{"compound": "amorphous In2O3", "system": "O atom (bonded to 3 In at 2.06 to 2.12 Å) (the higher in coupling of 2 such), defect-free, quenched sample 6", "method": "LAK on r²SCAN geometries", "remark": "such values missed their lab check; a learned potential made the glass", "electric quadrupole coupling constant C_Q of the O-17 nucleus [MHz]": 5.42}
{"compound": "amorphous In-Ga-Zn oxide (In:Ga:Zn = 2:3:1)", "system": "14 O atoms (those within 4 Å of the defect) at an O vacancy holding one H (charge +1; as H on metal; the missing O was bonded to 1 In, 1 Ga and 2 Zn; nearest metals Zn at 1.9 Å, Zn at 2.0 Å, Ga at 2.1 Å, In at 2.4 Å and In at 3.3 Å)", "method": "r²SCAN", "remark": "not checked against measurements; a learned potential made the glass; without the cell's charged background, about 0.2 eV higher per unit of positive charge", "mean O 1s ΔBE (initial state, same atoms, defective minus defect-free) [eV]": 0.02}
{"compound": "bare tetragonal SrTiO3(001), SrO-ended", "system": "ordered monolayer of the amine C10H6F17N (R-NH2 → RNH2*, R = 1H,1H,2H,2H-perfluorodecyl), 1.65 molecules per nm², 1 per cell", "method": "rev-vdW-DF2", "remark": "this kind of calculation missed its lab check; such changes were mostly too negative", "ΔWF upon coating (vacuum-level offset, band bending not included) [eV]": 0.10}
{"compound": "Li-doped antipolar orthorhombic Pbca Hf0.5Zr0.5O2 with 6.25% Li on the cation sites and 4.69% charge-compensating O vacancies on the O sites", "system": "fully relaxed, single Hf15Zr15Li2O61 SQS", "method": "r²SCAN+rVV10", "effective coordination number of Li": 4.3, "average bond length of Li [Å]": 2.068, "effective coordination number of Hf": 6.6, "average bond length of Hf [Å]": 2.118, "effective coordination number of Zr": 6.5, "average bond length of Zr [Å]": 2.140}
{"compound": "Rh(CH2CHCH2)(CO)2 adsorbed on Rh(211) with an O precoverage of 7.5 nm⁻²", "system": "in-plane cell area 1.07 nm²", "method": "optB88-vdW//rev-vdW-DF2", "remark": "the same calculation in rev-vdW-DF2 missed its lab check on clean surfaces; the layer rearranges into a higher form than its reference, and a lower one may exist; it binds differently on the clean surface", "shift in adsorption energy vs. the clean surface (positive if weaker) [eV]": 1.88}
{"compound": "gaseous TaHF3", "system": "name: trifluorohydridotantalum", "method": "G0W0@ωB97X-D3(BJ)//ωB97X-D3(BJ)", "remark": "not checked against measurements", "IE of occupied level 1, numbered from the top with degenerate levels merged [eV]": 8.3, "IE of occupied level 2, numbered from the top with degenerate levels merged [eV]": 12.3, "IE of occupied level 3, numbered from the top with degenerate levels merged [eV]": 12.5, "IE of occupied level 4, numbered from the top with degenerate levels merged [eV]": 15.4, "IE of occupied level 5, numbered from the top with degenerate levels merged [eV]": 15.7, "IE of occupied level 6, numbered from the top with degenerate levels merged [eV]": 16.3}
{"compound": "amorphous InGaZnO4 with a surface OH density of 6.9 nm⁻²", "system": "band of the antisymmetric Si-O stretch of O bonded to Ga and Si (mixed with the Ga-O stretch of O bonded to Ga and Si; one mode per cell) at the reacting site after the step O-H* + O-SiH2(NEt2)* → (O)2SiH2* + HNEt2 (earlier: SiH2(NEt2)2 binds at O-H and loses NEt2 as HNEt2), in-plane cell area of 1.2 nm²", "method": "GGA-PBEsol", "remark": "one small patch, and a learned potential made the glass; the product may have lower forms", "mean bond length ⟨r⟩ of the stretching bonds [Å]": 1.641}
{"compound": "sapphire (Al2O3)", "system": "interstitial W atom (W_i), charge +2, spin 1, about S6 symmetry, nucleus: Al with 6 O at 1.81 to 2.00 Å, 2.89 Å from the atom with the most spin, mean of 6 alike", "method": "r²SCAN on HSE06 geometries", "²⁷Al nuclear quadrupole coupling constant (NQCC) [MHz]": -2.66, "N↑ − N↓ in the atom's Voronoi cell [electrons]": 0.005}
{"compound": "bare (110)-oriented GaSb substrate", "system": "etch step HF(g) → F (on 1 Ga) + H (on 1 Sb) (HF splitting its H-F bond, starting over Ga and Sb), simulation cell of 1.58 nm²", "method": "HSE06-D3(BJ)//r²SCAN+rVV10", "remark": "not checked against measurements", "initial-state adsorption energy E_ad (negative for binding) [eV]": -0.40, "E_rxn (product minus isolated reactants) [eV]": -0.33}
{"compound": "non-crystalline Ga-Zn oxide of metal composition Ga:Zn = 1:5", "system": "O atom (neighbours Ga at 1.91 Å (which has 4 O), Zn at 1.96 Å (4 O), Zn at 1.98 Å (3 O), Zn at 1.98 Å (3 O); 2.64 Å from the defect) at an O vacancy holding one H (charge +1; as H on metal; the missing O was bonded to 5 Zn; nearest metals Zn at 2.1 Å, Zn at 2.1 Å, Zn at 2.4 Å, Zn at 2.4 Å and Zn at 2.8 Å)", "method": "HSE06 on r²SCAN geometries", "remark": "such values missed their lab check; a learned potential made the glass; the sign means little, as η is near 1", "electric quadrupole coupling constant C_Q of the O-17 nucleus [MHz]": -2.64, "electric-field-gradient (EFG) asymmetry η": 0.90}
{"compound": "an O vacancy with 2 La in place of 2 Hf beside it near the interface of amorphous HfO2 on monolayer WS2", "system": "1.1 Å into the amorphous HfO2 from interface 1", "method": "HISS", "remark": "one site in one model; the defect moves or rebonds away from this site; a lower structure may be missing; a nearby site is lower; a lower state of another sort isn't counted; a hybrid's energy for a metal is a doubtful reference; not checked against measurements", "passivation reaction energy (negative if exothermic) exchanging atoms with double hcp La and hcp Hf (Fermi level at mid-gap of monolayer WS2) [eV]": 2.35}
{"compound": "ferroelectric Pca2_1 Hf0.5Zr0.5O2(001) film sandwiched between Ag(111) electrodes under short-circuit conditions", "system": "8 cation planes thick, ordered alloy, fcc Ag strained to fit the film, abrupt single-domain model, polarization counted from cubic fluorite, polarized from bottom to top, with one O moved from the film's outermost layer into the electrode at the bottom interface, one per 79 Å², neutral cell", "method": "RPBE on r²SCAN+rVV10 geometries", "remark": "the same calculation in r2SCAN+rVV10 missed its lab check", "O transfer energy from the film into the electrode [eV]": 3.81}
{"compound": "HF-promoted aqueous-phase hydrolysis of the Si-O linkage in the Si(OSiH3)3-OH cluster representing SiO2", "system": "3 additional explicit H₂O, etchant at 1 mol L⁻¹, associative reaction path", "method": "ωB97M-V/C-PCM//B3LYP-D4", "remark": "this method missed its lab check; the change with temperature is unreliable", "common logarithm of the transition-state theory (TST) rate per bond per second in 1 molar etchant at 80 °C": -2.2}
{"compound": "A-type La2O3", "system": "La-site Co (Co_La), charge +3, spin 5/2, about Cs symmetry, nucleus: Co with 4 O at 1.79 to 1.83 Å, part of the defect and with the most spin", "method": "HSE", "remark": "transition-metal guests' couplings missed their lab check; a lower, rearranged state exists; the orbital term is left out, and may be large", "⁵⁹Co Fermi contact coupling constant [MHz]": -151, "anisotropic ⁵⁹Co hyperfine parameter b (A∥ = a + 2b) [MHz]": -1.92}
{"compound": "gaseous GaMe(NMe3)", "system": "name: methyl(trimethylamine)gallium", "method": "binary-encounter-Bethe (BEB) theory on Hartree-Fock orbitals with an ωB97M-V threshold", "remark": "this method missed its lab check", "peak electron-impact total ionization cross section (TICS) [Å²]": 17.2}
{"compound": "TiN", "space_group": "Fm-3m, No. 225", "system": "(100) cleavage through a layer of substitutional Nb on Ti sites, Nb sheet, 2.79 per nm² or 1 per 4 primitive cells of the plane, charge-balanced cell, separation between atomic planes 2.12 Å apart, outermost atoms Ti and N on either side", "method": "r²SCAN", "tensile stress across the cleavage plane when rigidly opened by 2.2 Å [GPa]": 2.61}
{"compound": "(Mg, W) co-doped rutile TiO2 with 1 Mg and 1 W on Ti sites in 16 formula units", "system": "lowest-energy configuration found, zero stress, Fmm2, ideal rutile axes a ≤ b", "method": "r²SCAN+rVV10", "remark": "not checked against measurements", "lattice parameter along the a axis [Å]": 4.597, "cell length b [Å]": 4.597, "c [Å]": 2.958, "volume per f.u. [Å³]": 31.25, "largest absolute difference between a cell angle and 90° [degrees]": 0.2}
{"compound": "third transition state in the aqueous cleavage of the Si-O bond of SiF3-OZr(OH)3 (a cluster model of a silicate of Zr) by OH⁻", "system": "3 further explicit waters, etchant at 1 mol/L, associative path; at this point: Si-O forms and H transfer", "method": "B3LYP-D4/C-PCM", "Si-O bond distance (bond to the leaving group) [Å]": 1.747, "magnitude of the imaginary frequency ν‡ [cm-1]": 76, "bond-forming Si–O distance [Å]": 3.102, "∠(incoming group···central atom–leaving group) [degrees]": 80}
{"compound": "gaseous CHFBrI", "system": "name: bromofluoroiodomethane", "method": "binary-encounter-Bethe (BEB) theory on Hartree-Fock orbitals with an ωB97M-V threshold", "remark": "this method missed its lab check", "peak electron-impact total ionization cross section (TICS) [Å²]": 11.4}
{"compound": "bare Ti(0001) slab", "system": "surface Ti atom (bonded to H and 9 Ti; level with the adsorbate-free surface's top heavy atom; one of 2 alike) beside the adsorbed product of the step N2H4 → NHNH2* + H* (N2H4 dissociates at a bond to H), adsorbed at an areal density of 0.84/nm²", "method": "r²SCAN ΔSCF on r²SCAN+rVV10 geometries", "remark": "its lab check passed, but had no case like this; the product may have lower forms", "Ti 2p3/2 core-level binding energy relative to E_F (calibrated against one experimental peak) [eV]": 453.70, "Ti 2p3/2 core-level shift with respect to the substrate line [eV]": -0.02, "Ti 2p3/2 initial-state shift vs. the substrate line [eV]": 0.12, "final-state contribution to the Ti 2p3/2 core-level shift relative to the substrate peak [eV]": -0.14}
{"compound": "fluorinated wurtzite ZnO (0001) surface carrying 5.6 bridging F atoms per nm²", "system": "etch step *ZnF2 + HCl(g) → *ZnF2-Cl + H (on 1 F), where Cl is shared with Zn (HCl splitting its H-Cl bond), simulation cell of 1.08 nm²", "method": "rev-vdW-DF2//r²SCAN+rVV10", "remark": "not checked against measurements; other bonds change too; the polar slab has an unscreened field; the product isn't quite the equation's", "E_rxn (product minus isolated reactants) [eV]": -1.03}
{"compound": "HfZrO4", "space_group": "Pc, No. 7", "system": "Ga–La complex (Ga_Hf–La_Hf), polar orthorhombic phase, Hf and Zr in alternate (001) planes, charge -1, spin 1/2, about C1 symmetry, nucleus: Hf with 7 O at 2.07 to 2.19 Å, 2.13 Å from the atom with the most spin", "method": "PBEsol on HSE06 geometries", "remark": "this charge is never the stable one; the isotropic part lacks core polarization", "A_iso(¹⁷⁷Hf) [MHz]": -10.8, "¹⁷⁷Hf anisotropic hyperfine parameter b (A∥ = a + 2b) [MHz]": -0.29}
{"compound": "Si0.5Ge0.5(100)-(2×1), with one H on each dimer atom", "system": "etch step H2O2(g) → H2O (near the surface, with no covalent bond to it) + O (on the site's own Ge and its neighbour Si), with the surface's Ge-Si (the named bond) parted (the first reaction of H2O2 near the Ge-Si dimer bond of (*Si)2(*SiH)GeH), near the site: one Si atom starts bonded to H at 1.49, Ge at 2.38, Ge at 2.39, Ge at 2.44 Å, 1.22 nm² cell", "method": "RPBE//r²SCAN+rVV10", "remark": "not checked against measurements; one random arrangement of the alloy", "binding energy of the reactant on the surface before reaction (negative if bound) [eV]": 0.09, "energy change from the separated reactants to the product [eV]": -3.91}
{"compound": "Ga2O3 in the amorphous state", "system": "O atom (neighbours Ga at 1.81 Å (which has 4 O), Ga at 1.85 Å (4 O), Ga at 2.01 Å (4 O); 2.46 Å from the defect) at an O vacancy with one H 2.1 Å away (charge -1; as H on metal; the missing O was bonded to 3 Ga; the metals nearest to the vacant site are Ga at 1.4 Å, Ga at 1.6 Å, Ga at 2.2 Å, Ga at 3.2 Å and Ga at 3.6 Å)", "method": "HSE06 on r²SCAN geometries", "remark": "such values missed their lab check; a learned potential made the glass; metals trap two of the electrons; the sign means little, as η is near 1", "electric quadrupole coupling constant C_Q of the O-17 nucleus [MHz]": -5.18, "electric-field-gradient (EFG) asymmetry η": 0.98}